r2SCAN+rVV10 predicts that the reaction O-AlEt(OH)* + H2O → O-Al(OH)2* + C2H6 (co-reactant's ligand exchange; following O-H* + AlEt3 → O-AlEt2* + C2H6 and then O-AlEt2* + H2O → O-AlEt(OH)* + C2H6; the grafted Al is bonded to one O and one OH of the surface) on α-cristobalite SiO2(101) with a single-silanol density of 4.9 nm⁻² (1.63 nm² cell) has a saddle-point distance R(Al···O) of the bond formed in the reaction of 1.83 Å, a saddle-point distance R(H···O) of the bond formed in the reaction of 1.55 Å, a saddle-point distance R(H···C) of the bond formed in the reaction of 1.38 Å, a transition-state O-H bond length, shorter of the two bonds broken of 1.03 Å, a transition-state O-H bond length, longer of the two bonds broken of 1.29 Å and a TS bond length of the scissile Al-C bond of 2.05 Å.

r2SCAN meta-GGA gives an O atom (neighbours Ga at 1.79 Å (which has 3 O), Ga at 1.90 Å (5 O), Ga at 2.21 Å (5 O); 2.64 Å from the defect) at an O vacancy with one H 2.1 Å away (charge 0; as H on metal; the missing O was bonded to 3 Ga; the metals nearest to the vacant site are Ga at 1.1 Å, Ga at 1.8 Å, Ga at 3.0 Å, Ga at 3.5 Å and Ga at 3.7 Å) in amorphous Ga2O3 (remark: a learned potential made the glass; this form is never the stable one in HSE06) a spin-up minus spin-down s-electron count in the atomic PAW sphere of 0.004 electrons and an α minus β p-electron population in the atom's PAW sphere of 0.091 electrons.

rev-vdW-DF2//r2SCAN+rVV10 gives the ligand transfer F* + Hhfac → hfac* + HF, which hands hfac to the added Al atom (originally bonded to 5 F) on α-AlF3(01-12) with one extra AlF3 formula unit (1.92 nm² cell) (remark: r2SCAN+rVV10 missed its lab check on barriers; a higher saddle may lie on the way; a lower path may exist; the barrier may be largely the molecule's release from another site; the product has a lower form) an effective activation energy Ea,eff (largest uphill climb from any state to a later one, desorption included) of 2.27 eV.

HSE06 hybrid DFT predicts that Fe on Ga's site next to interstitial Be in wurtzite GaN (P63mc) (charge +1, spin 2, about Cs symmetry, nucleus: Ga with 4 N at 1.88 to 2.02 Å and 1 Be at 2.27 Å, 3.6 Å from the atom with the most spin, mean of 2 alike) (remark: the isotropic part lacks core polarization) has a smallest-magnitude principal value of the ⁶⁹Ga hyperfine tensor of 5.79 MHz, a ⁶⁹Ga principal hyperfine coupling constant (second largest in magnitude) of 6.40 MHz and a ⁶⁹Ga A-tensor eigenvalue of largest magnitude of 8.06 MHz.

r2SCAN+rVV10 predicts that the etch step *ZrBr + HBr(g) → *ZrBr-Br + H (on 1 O), where Br is shared with Zr (HBr splitting its H-Br bond; once the site has reacted with 1 HBr) on clean (-111)-oriented slab of monoclinic ZrO2 (1.33 nm² cell) (remark: the saddle covers only a later part of the step) has a zero-point correction to the activation barrier (from an intermediate) of 0.00 eV and a ZPVE correction to the saddle-point energy relative to isolated reactants of 0.02 eV.

r2SCAN meta-GGA gives an In atom (bonded to 6 O; 3.92 Å from the defect) at an O vacancy with one H 2.9 Å away (charge -1; as H on metal; the missing O was bonded to 2 In and 2 Ga; the metals nearest to the vacant site are Zn at 0.9 Å, In at 2.2 Å, In at 2.4 Å, Ga at 2.6 Å and Zn at 3.4 Å) in amorphous multicomponent oxide with In, Ga and Zn cations in a mole ratio of 2:3:1 (remark: not checked against measurements; a learned potential made the glass; metals trap two of the electrons, and in HSE06 such forms are almost never as stable as charge +1; without the cell's charged background, about 0.2 eV higher per unit of positive charge; with the core hole its sign may differ) an initial-state indium 1s core-electron binding energy minus its mean value in the film without defects of 0.14 eV and a defect-induced initial-state shift in the In 1s binding energy of the same atom of -0.36 eV.

PBE0-D3(BJ)//ωB97X-D3(BJ) gives the post-reaction complex of the gas-phase ligand exchange Cu(acac)2 + SiCl4 → Cu(acac)Cl + SiCl3OC(CH3)(CHC(CH3)(O)) (doublet; acac: acetylacetonate) (remark: not checked against measurements) a 298 K enthalpy referenced to the isolated reactants of -21.7 kJ/mol.

PBEsol on HSE06 geometries predicts that a Cl dopant on an O site in cubic yttrium oxide (charge -1, spin 1, about C1 symmetry, nucleus: Y with 5 O at 2.17 to 2.38 Å and 1 Cl at 2.64 Å, 3.96 Å from the atom with the most spin) (remark: hardly checked against measurements for such a metal; the orbital term is left out, and may be large; the isotropic part lacks core polarization) has a ⁸⁹Y isotropic hyperfine coupling constant of -36.8 MHz and an A_dip(⁸⁹Y) (A∥ = A_iso + 2A_dip) of -1.79 MHz.

HSE06 hybrid DFT gives Zn on Al's site near the interface of amorphous Al2O3 on amorphous InGa3Zn2O8 (0.2 Å into the amorphous Al2O3 from interface 2, at a site bonded to 4 O) (remark: one site in one model; a metastable level; this method missed its lab check) a 0/-1 CTL referenced to the VBM of amorphous InGa3Zn2O8 of 1.38 eV, an energy from the 0/-1 transition level up to the amorphous InGa3Zn2O8 CBM of 1.48 eV, a 0/-1 CTL referenced to the VBM of amorphous Al2O3 of 1.01 eV and an energy from the 0/-1 transition level up to the amorphous Al2O3 CBM of 4.42 eV.

r2SCAN ΔSCF predicts that an O atom (neighbours Zn at 1.90 Å (which has 4 O), Zn at 2.02 Å (3 O), In at 2.10 Å (6 O), In at 2.37 Å (4 O); 3.08 Å from the defect) at an O vacancy holding one H (charge -1; as H on metal; the missing O was bonded to 4 Zn; nearest metals Zn at 1.9 Å, Zn at 1.9 Å, Zn at 2.0 Å, Zn at 2.5 Å and In at 3.0 Å) in In-Zn-O in the amorphous phase (In:Zn at. ratio 1:5) (remark: not checked against measurements; a learned potential made the glass; it may ionize in a larger cell; metals trap two of the electrons, and in HSE06 such forms are almost never as stable as charge +1; without the cell's charged background, about 0.2 eV higher per unit of positive charge) has a XPS chemical shift ΔEb of the O 1s level relative to its mean in the defect-free film of -0.75 eV.

DD-PBE0 on HSE06 geometries predicts that Zn on Al's site next to interstitial H in alpha-Al2O3 (R-3c) (charge -1, spin 1/2, about C3 symmetry, nucleus: O with 4 Al at 1.88 to 1.99 Å and 1 H at 2.04 Å, 2.04 Å from the atom with the most spin, mean of 3 alike) (remark: this charge is never the stable one) has a ¹⁷O isotropic hyperfine coupling constant of -38.7 MHz, an anisotropic part b of the ¹⁷O hyperfine interaction (A∥ = a_iso + 2b) of -9.15 MHz, a ¹⁷O NQCC of 2.28 MHz and a Voronoi spin population of the atom of 0.049 electrons.

rev-vdW-DF2 gives Ir in place of one Ta atom 2.2 Å below the Ta(110) surface (remark: this method missed its lab check on pure metals) an energy to replace one tantalum atom with iridium using the elemental solids as reservoirs of -1.41 eV and an energy of segregation from the corresponding site 4.6 Å deep to this site (negative if favorable) of 0.50 eV.